Calculated properties

DFT-r2SCAN run on La-Pd-Ag compound LaPd₂Ag₃ (P6/mmm) finished: magnitude of the Pd quadrupole coupling constant = 110 MHz, highest zero-field quadrupole resonance frequency of the Pd nuclei = 33.1 MHz, Ag-site Vzz = 10.6 ×10²¹ V/m², EFG asymmetry parameter η at the Ag site = 0.64
DFT-r2SCAN run on LiAsTeO₆ (P3̄1c) finished: magnitude of the O quadrupole coupling constant = 7.71 MHz, highest zero-field quadrupole resonance frequency of the O nuclei = 2.10 MHz
DFT-r2SCAN run on Ti-Co-Zn compound TiCo₄Zn₃ (I4/mmm) finished: magnitude of the Co quadrupole coupling constant = 19.5 MHz, highest zero-field quadrupole resonance frequency of the Co nuclei = 3.78 MHz
DFT-r2SCAN run on Ag2CdGeS4 (Pmn21) finished: magnitude of the Ge quadrupole coupling constant = 3.11 MHz, highest zero-field quadrupole resonance frequency of the Ge nuclei = 0.507 MHz
r²SCAN+rVV10 run on RbScInTe₃ (rubidium scandium indium telluride) (P2₁/m) finished: magnitude of the Sc quadrupole coupling constant = 5.90 MHz, highest zero-field quadrupole resonance frequency of the Sc nuclei = 1.24 MHz, In-site Vzz = 3.06 ×10²¹ V/m², EFG asymmetry parameter η at the In site = 0.60, magnitude of the In quadrupole coupling constant = 57.1 MHz, highest zero-field quadrupole resonance frequency of the In nuclei = 9.23 MHz
DFT-r2SCAN run on LaCoN₃ (lanthanum cobalt nitride) (C2/m) finished: magnitude of the Co quadrupole coupling constant = 29.5 MHz, highest zero-field quadrupole resonance frequency of the Co nuclei = 6.31 MHz
r²SCAN+rVV10 run on GeH₂At₂ (C2/m) finished: magnitude of the H quadrupole coupling constant = 0.223 MHz, highest zero-field quadrupole resonance frequency of the H nuclei = 0.167 MHz, At-site Vzz = 5.25 ×10²¹ V/m², EFG asymmetry parameter η at the At site = 0.02
r²SCAN+rVV10 run on C₁₀H₁₀K₂O₈S₂ (P2₁/c) finished: magnitude of the S quadrupole coupling constant = 2.18 MHz, highest zero-field quadrupole resonance frequency of the S nuclei = 1.10 MHz
r²SCAN+rVV10 run on KSbOSe (Cc) finished: magnitude of the Sb quadrupole coupling constant = 414 MHz, highest zero-field quadrupole resonance frequency of the Sb nuclei = 121 MHz, O-site Vzz = -9.02 ×10²¹ V/m², EFG asymmetry parameter η at the O site = 0.83, magnitude of the O quadrupole coupling constant = 5.58 MHz, highest zero-field quadrupole resonance frequency of the O nuclei = 1.52 MHz
DFT-r2SCAN run on NbO(AsO₄) (Pna2₁) finished: magnitude of the As quadrupole coupling constant = 13.7 MHz, highest zero-field quadrupole resonance frequency of the As nuclei = 7.50 MHz
DFT-r2SCAN run on Mg(NO3)2 (Pa-3) finished: magnitude of the N quadrupole coupling constant = 0.374 MHz, highest zero-field quadrupole resonance frequency of the N nuclei = 0.280 MHz, O-site Vzz = 21.8 ×10²¹ V/m², EFG asymmetry parameter η at the O site = 0.73, magnitude of the O quadrupole coupling constant = 13.5 MHz, highest zero-field quadrupole resonance frequency of the O nuclei = 3.72 MHz
DFT-r2SCAN run on V-Mn-Ru-Ga compound VMnRuGa (P4mm) finished: magnitude of the Mn quadrupole coupling constant = 12.6 MHz, highest zero-field quadrupole resonance frequency of the Mn nuclei = 3.77 MHz, Ru-site Vzz = -6.77 ×10²¹ V/m², EFG asymmetry parameter η at the Ru site = 0.00, magnitude of the Ru quadrupole coupling constant = 75.3 MHz, highest zero-field quadrupole resonance frequency of the Ru nuclei = 22.6 MHz
DFT-r2SCAN run on Zr-V-Ru compound ZrV₂Ru₃ (P4/mmm) finished: magnitude of the V quadrupole coupling constant = 1.94 MHz, highest zero-field quadrupole resonance frequency of the V nuclei = 0.415 MHz
DFT-r2SCAN run on HfZr₂Ni₄Bi₂Sb₂ (I4̄2m) finished: magnitude of the Zr quadrupole coupling constant = 10.6 MHz, highest zero-field quadrupole resonance frequency of the Zr nuclei = 3.18 MHz, Ni-site Vzz = -2.75 ×10²¹ V/m², EFG asymmetry parameter η at the Ni site = 0.65, magnitude of the Ni quadrupole coupling constant = 10.8 MHz, highest zero-field quadrupole resonance frequency of the Ni nuclei = 5.75 MHz
DFT-r2SCAN run on Nd3CuGeS7 (P63) finished: magnitude of the Ge quadrupole coupling constant = 11.1 MHz, highest zero-field quadrupole resonance frequency of the Ge nuclei = 1.85 MHz
DFT-r2SCAN run on Ca₂LaS₃ (calcium lanthanum sulfide) (Immm) finished: magnitude of the La quadrupole coupling constant = 8.41 MHz, highest zero-field quadrupole resonance frequency of the La nuclei = 1.77 MHz